r²SCAN+rVV10 gives cubic HfO$_2$(110) (distorted by relaxation) grown on face-centered cubic Al(110) (remark: it rests on a soft mode; an idealized interface; this method failed its lab check) a relaxed-ion A/C of the interface of 1.2 m²/F and an EOT increase with ions allowed to relax of 0.4 Å.
r²SCAN with HSE06 band edges predicts that a Ta$_2$C contact on InP(110) (remark: this method failed its lab check) has a Schottky barrier to the conduction band of 0.18 eV and a Schottky barrier to the valence band of 1.16 eV.
r²SCAN+rVV10 predicts that face-centered cubic Au(110) grown on orthorhombic MoO$_3$(100) (remark: this method failed a lab check: work of separation) has an ideal work of separation of 0.53 J/m^2.
r²SCAN+rVV10 gives Pnma NiGe(011) on Fm-3m TbAs(100) an ideal work of separation of 1.30 J/m^2, a shortest nearest-neighbor distance across the interface of 2.43 Å and a work function of NiGe minus that of TbAs of 0.86 eV.
r²SCAN with HSE06 band edges gives CoNi in contact with a-SiO$_2$ (remark: a learned potential made the glass; doubtful) a Schottky barrier to the valence band of 4.981 eV.
r²SCAN+rVV10 with HSE06 band edges gives CuPd(110) on Si$_3$N$_4$(10$\bar{1}$0) (β-silicon nitride structure) a Schottky barrier to the conduction band of 3.83 eV.
r²SCAN+rVV10 gives ζ-Fe2N-type V$_2$C(111) grown on tetragonal Sr$_3$SiO$_5$(101) a shortest nearest-neighbor distance across the interface of 1.78 Å and a dipole-induced potential shift at the interface of 1.36 eV.
dielectric-dependent PBE0 predicts that a film of a-Y$_{0.9}$Zn$_{0.1}$O$_{1.45}$ on GaN (remark: a learned potential made the glass) has a computed insulator bandgap E$_g$ of 5.418 eV.
HSE06 + spin-orbit coupling predicts that Hg0.6875Zn0.3125Se/MgS0.625Te0.375 on InP(001) has a conduction-band offset (MgS$_{0.625}$Te$_{0.375}$ minus Hg$_{0.6875}$Zn$_{0.3125}$Se) of 2.122 eV, a valence-band offset (Hg$_{0.6875}$Zn$_{0.3125}$Se minus MgS$_{0.625}$Te$_{0.375}$) of 0.258 eV, a computed band gap E$_g$ of Hg$_{0.6875}$Zn$_{0.3125}$Se of 0.352 eV and a computed band gap E$_g$ of MgS$_{0.625}$Te$_{0.375}$ of 2.732 eV.
HSE06 + spin-orbit coupling predicts that the InSb$_{0.125}$As$_{0.875}$/In$_{0.625}$Ga$_{0.375}$As$_{0.75}$Sb$_{0.25}$ heterojunction, strained to InAs (001) has a conduction-band offset (In0.625Ga0.375As0.75Sb0.25 minus InSb0.125As0.875) of 0.112 eV, a valence-band offset (InSb0.125As0.875 minus In0.625Ga0.375As0.75Sb0.25) of -0.114 eV, a computed band gap E$_g$ of InSb0.125As0.875 of 0.136 eV and a computed band gap E$_g$ of In$_{0.625}$Ga$_{0.375}$As$_{0.75}$Sb$_{0.25}$ of 0.134 eV.
HSE06 with r²SCAN's spin-orbit shift gives HfS2 on In2Se3-oct a computed band gap E$_g$ of In$_2$Se$_3$-oct of 1.504 eV and a computed band gap E$_g$ of HfS$_2$ of 2.007 eV.
r²SCAN+rVV10 with HSE06 band edges gives 1L-In2Se3-oct/1L-phosphorene (remark: unreliable, as it has next to no gap; this method failed a lab check: barrier for holes) a valence-band offset (phosphorene minus In$_2$Se$_3$-oct) of 1.169 eV.
r²SCAN+rVV10 with HSE06 band edges gives cubic Na$_2$Se(110)/monoclinic Ba$_3$As$_{14}$(001) a valence-band offset (Na$_2$Se minus Ba$_3$As$_{14}$) of -0.07 eV and a conduction-band offset (Na$_2$Se minus Ba$_3$As$_{14}$) of 1.12 eV.
r²SCAN+rVV10 with HSE06 band edges predicts that P6/mmm TaB2(0001) on P-3m1 Li2CeP2(0001) (remark: this method failed a lab check: a barrier's change between two metals on one substrate) has a Schottky barrier to the conduction band of 0.32 eV and a Schottky barrier to the valence band of 1.12 eV.
HSE06 predicts that the Sn-on-Ge or Sn-on-Si substitutional defect at the interface of SiO$_2$ on (001) Si$_{0.5}$Ge$_{0.5}$ (1.62 x 10^14 cm^-2) (remark: energies inside the oxide are probably several eV too high; an idealized interface; this method failed its lab check) has an energy for Si-site substitution in the Si$_{0.5}$Ge$_{0.5}$ interior with respect to the main interfacial site of 0.12 eV, an energy of the impurity replacing Ge in the third atomic layer of Si$_{0.5}$Ge$_{0.5}$ with respect to the main interface site of 0.00 eV, an energy of the impurity replacing Si in the third atomic layer of Si$_{0.5}$Ge$_{0.5}$ with respect to the main interface site of -0.01 eV and an energy for Si-site substitution in the SiO$_2$ interior with respect to the main interfacial site of 4.57 eV.
r²SCAN with HSE06 band edges gives a Hf$_3$Si$_2$ contact on Ge(111) a Schottky barrier to the conduction band of 0.67 eV and a Schottky barrier to the valence band of -0.02 eV.
r²SCAN+rVV10 gives cubic VH$_2$(110) grown on zircon-type HfSiO$_4$(100) (remark: this method failed a lab check: work of separation) an ideal work of separation of 1.00 J/m^2.
r²SCAN predicts that amorphous B2O3 on InGaAs2 (remark: a learned potential made the glass; this method failed its lab check) has an insulator density of 1.553 g/cm3 and a high-frequency dielectric constant of the insulator of 1.930.
r²SCAN+rVV10 with HSE06 band edges gives AgMg(110) on SiC(11$\bar{2}$0) (4H structure) a Schottky barrier to the conduction band of 1.53 eV.
r²SCAN+rVV10 with HSE06 band edges gives Ga(010) on In2O3(110) (bixbyite structure) a Schottky barrier to the conduction band of -0.36 eV.
r²SCAN+rVV10 predicts that cubic ZnTe(110) grown on hexagonal Ba$_4$Ta$_2$O$_9$(10$\bar{1}$0) has an ideal work of separation of 0.57 J/m^2, a shortest nearest-neighbor distance across the interface of 1.93 Å and a dipole-induced potential shift at the interface of 2.19 eV.
r²SCAN predicts that NiAs on H-terminated diamond(001) has an interface energy E$_{int}$ of 0.99 J/m^2.
r²SCAN with HSE06 band edges gives crystalline MoNi in contact with a-ZrO$_2$, with 2 interfacial O atoms per nm² (remark: a learned potential made the glass; doubtful) a Schottky barrier to the valence band of 3.649 eV.
r²SCAN gives an YIr$_2$ contact on AlN(10$\bar{1}$0) an interface energy E$_{int}$ of 2.06 J/m^2.
r²SCAN predicts that P on the shared Ge/Si sublattice at the interface of CoSi$_2$(001) with Si$_{0.5}$Ge$_{0.5}$(001) (1.62 x 10^14 cm^-2) (remark: an idealized interface; this method failed its lab check) has a ΔΦ$_{Bn}$ (doped − undoped) of -0.23 eV.
r²SCAN+rVV10 with HSE06 band edges predicts that a L12 TmIn$_3$(110) contact on orthorhombic perovskite NdGaO$_3$(001) (remark: this method failed a lab check: a barrier's change between two metals on one substrate; 4f levels left out) has a Schottky barrier to the conduction band of 1.70 eV and a Schottky barrier to the valence band of 3.98 eV.
HSE06 with r²SCAN's spin-orbit shift predicts that MoS2 on Mo0.25W0.75S2 has a computed band gap E$_g$ of Mo$_{0.25}$W$_{0.75}$S$_2$ of 2.048 eV and a computed band gap E$_g$ of MoS$_2$ of 2.074 eV.
r²SCAN with hybrid band edges predicts that a film of a-Lu$_{0.6}$La$_{0.4}$O$_{1.5}$ on 4H-SiC (remark: a learned potential made the glass) has a valence-band offset (4H-SiC minus Lu$_{0.6}$La$_{0.4}$O$_{1.5}$) of 2.102 eV.
r²SCAN+rVV10 gives body-centered cubic Li(110) grown on rhombohedral CaMgC$_2$O$_6$(10$\bar{1}$4) a shortest nearest-neighbor distance across the interface of 1.95 Å and a dipole-induced potential shift at the interface of 1.21 eV.
r²SCAN with HSE06 band edges gives BeAu on Si(110) (remark: this method failed its lab check) a Schottky barrier to the conduction band of 0.76 eV and a Schottky barrier to the valence band of 0.36 eV.
r²SCAN+rVV10 predicts that orthorhombic LaYO$_3$(110) grown on rhombohedral Ba$_3$Nb$_2$O$_8$(0001) has an ideal work of separation of 1.34 J/m^2, a shortest nearest-neighbor distance across the interface of 2.49 Å and a dipole-induced potential shift at the interface of 1.68 eV.
r²SCAN with HSE06 band edges gives Nb$_3$Ca in contact with a-ZrO$_2$ (remark: a learned potential made the glass; doubtful) a Schottky barrier to the valence band of 4.384 eV.